Calculated properties

[r2SCAN+U] LiAc3V2O9 [C2]: average atomic basin volume of lithium from Bader analysis = 2.7 Å3, average atomic basin volume of actinium from Bader analysis = 19.8 Å3, average atomic basin volume of vanadium from Bader analysis = 6.6 Å3, average atomic basin volume of oxygen from Bader analysis = 12.0 Å3
[HSE06] Rb5SbO5 [C2, monoclinic]: calculated min. direct gap = 2.94 eV, calculated band gap in the presence of spin-orbit coupling = 2.75 eV, calculated direct band gap with SOC = 2.94 eV
[r2SCAN] Y2NiRh [Fm-3m, cubic]: heat of formation = -0.59 eV per atom
[r2SCAN] TiCoP [P21/m, monoclinic]: incompressibility = 224 GPa
[r2SCAN] Mg2Rh6C [Fm-3m, cubic] (remark: metallic, and in good metals electrons carry most of the heat): electronic thermal conductivity from the Wiedemann–Franz law at room temperature = 46 W/m·K, ratio of bulk to shear moduli (K/G) = 2.22, longitudinal wave velocity = 6.02 km s⁻¹, sound velocity vT (shear mode) = 3.19 km s⁻¹, Debye velocity = 3.57 km s⁻¹, TD = 446 K, minimum lattice thermal conductivity = 1.2 W/m·K
[r2SCAN] NaCoMnSe3 [P21/m, monoclinic]: heat of formation = -0.75 eV per atom
[HSE06] NaAc2TaO6 [P21/c, monoclinic]: calculated E_gap = 5.80 eV
[r2SCAN+rVV10] C3H6AgClN4 [Pnma]: energy separation ΔE to the next valence band = 0.00 eV
[r2SCAN+rVV10] TaNiSe5 [Cmcm]: Ni 3d projected DOS at the Fermi level (states/eV per Ni atom) = 0.18, Ta 5d projected DOS at the Fermi level (states/eV per Ta atom) = 0.11, Se 4p projected DOS at the Fermi level (states/eV per Se atom) = 0.23
[r2SCAN] BaCuO2Br [Cmcm, orthorhombic]: minimum Cu–O interatomic distance = 1.82 Å, minimum Ba–O interatomic distance = 2.74 Å, minimum Ba–Br interatomic distance = 3.31 Å
[r2SCAN+rVV10] Ba6PSe2Br3 [C2/m, monoclinic]: average atomic basin volume of barium from Bader analysis = 29.9 Å3, average atomic basin volume of phosphorus from Bader analysis = 42.6 Å3, average atomic basin volume of selenium from Bader analysis = 42.0 Å3, average atomic basin volume of bromine from Bader analysis = 41.0 Å3
[r2SCAN] CaPtGe3 [I4mm, tetragonal]: average atomic basin volume of calcium from Bader analysis = 14.3 Å3, average atomic basin volume of platinum from Bader analysis = 25.7 Å3, average atomic basin volume of germanium from Bader analysis = 19.7 Å3
[r2SCAN+U] graftonite-type Mn3(PO4)2 [P21/c, monoclinic]: elastic stiffness C11 = 120 GPa, elastic stiffness C12 = 63.2 GPa, elastic stiffness C13 = 52.9 GPa, elastic stiffness C22 = 114 GPa, elastic stiffness C23 = 64.6 GPa, elastic stiffness C33 = 161 GPa
[r2SCAN] SrYPt4 [F-43m, cubic]: Y 4d electron count per atom (filled states) = 2.0, band center ε_4d − EF of occupied Y states = -3.00 eV, Pt 5d electron count per atom (filled states) = 9.1, band center ε_5d − EF of occupied Pt states = -3.38 eV
[r2SCAN+rVV10] Cu3InTiTe4 [P21/m, monoclinic]: electron effective mass mn* (density of states) = 0.89 mₑ, effective density of states at the conduction band edge at room temperature = 2.1e+19 cm⁻³, spacing of the two lowest CBs = 0.13 eV, valence-band hole effective mass = 0.58 mₑ, density of states effective mass of holes = 1.1 mₑ, effective valence band density of states (300 K) = 3e+19 cm⁻³
[r2SCAN] TaW [Fd-3m, cubic]: Im ε_inter at ħω = 3 eV = 17, Im ε_inter at ħω = 5 eV = 15